First-principles data

InSbGeTe4, Zn(In) in a sheet, on 1 of 4 sublattice sites; r²SCAN; unit cell dimension a 4.245 angstrom; thickness between the outermost atoms 10.72 angstrom; ⟨dNN⟩ (dopant site, 6-fold coordination) 3.248 angstrom; per-atom area change ΔA/A0 -0.948 %
Y5Au4Al(101) (space group P4/mmm), slab thickness = 13.9 Å; r²SCAN; calculated energy gap 0.00 eV
Hf4N5 (space group I4/m); MACE-MPA-0 (machine-learned potential); K0 200 GPa
InGaAl3Sb5(010) (space group Imm2), slab thickness = 4.4 Å; HSE; surface energy 0.46 J/m²